r2SCAN ΔSCF predicts that an In atom (neighbours O at 1.98, 2.26, 2.35, 2.39 and 2.51 Å; H at 1.79 Å; nearest metal Ga at 3.10 Å; 1.79 Å from the defect) at an O vacancy holding two H (charge +2; as one H on metal and a hydroxyl; the missing O was bonded to 3 In and 1 Zn; nearest metals In at 2.0 Å, In at 2.3 Å, In at 2.4 Å, Zn at 2.4 Å and Zn at 3.0 Å) in InGaZnO4 in the amorphous state (remark: not checked against measurements; a learned potential made the glass; without the cell's charged background, about 0.2 eV higher per unit of positive charge) has an In 3d core-level binding energy shift relative to the In average in the defect-free film of 0.46 eV.